DFT results

Crystal; System; Functional; Remark; Removal energy (at the easiest site found, with any ligands taken from the surface) [eV]
initially bare Si0.5Ge0.5(100), with buckled dimers (p(2×2)), after adsorbing 8.2 Cl per nm²; removal of one surface atom as GeCl4(g), 1.23 nm² cell; r2SCAN+rVV10; "not checked against measurements; a rebuilt layer, which a real surface needn't reach; an upper bound; one random arrangement of the alloy"; 5.20
Cl-adsorbed Ge(100) (θ = 7.8 Cl/nm², clean starting surface: p(2×2), buckled dimers); removal of one surface atom as GeCl4(g), 1.28 nm² cell; HSE06//r2SCAN+rVV10; "not checked against measurements; a rebuilt layer, which a real surface needn't reach; an upper bound"; 1.25
reconstructed hydroxylated tetragonal SrTiO3(001) with SrO termination, μ2-OH bridging two Sr plus lattice OH, after substitution of 6.6 OH/nm² by Cl; removal of one surface atom as SrCl2(g), 1.21 nm² cell; HSE06//r2SCAN+rVV10; "not checked against measurements; a rebuilt layer, which a real surface needn't reach; an upper bound"; 3.07
clean ZrN(100) surface after uptake of 4.8 H atoms/nm²; removal of one surface atom as NH3(g), 0.84 nm² cell; RPBE//r2SCAN+rVV10; "not checked against measurements; a rebuilt layer, which a real surface needn't reach; an upper bound"; 1.63